DFT results

substrate-free HfO2 film 6 cation layers thick, cut parallel to the (100) plane of the monoclinic P21/c crystal, bare slab subjected to a biaxial strain of +3%; r2SCAN+rVV10 (remark: not checked against measurements; the k-mesh can miss a band edge); χ (bulk CBM, two-surface average): 3.54 eV
substrate-free ZrO2 film 3 cation layers thick, cut parallel to the (-111) plane of the monoclinic P21/c crystal, surface oxygen replaced by fluorine (2 F per O), 4 O exchanged per side per 44 Å²; one-shot HSE06 on r2SCAN+rVV10 orbitals and geometries (remark: not checked against measurements; the k-mesh can miss a band edge); χ (bulk CBM, two-surface average): 5.10 eV
substrate-free Hf0.5Zr0.5O2 film 16 cation layers thick, cut parallel to the (-101) plane of the monoclinic P21/c crystal, alternating Hf/Zr atomic layers, clean surfaces; one-shot HSE06 on r2SCAN+rVV10 orbitals and geometries (remark: not checked against measurements; the k-mesh can miss a band edge); χ (bulk CBM, two-surface average): 2.17 eV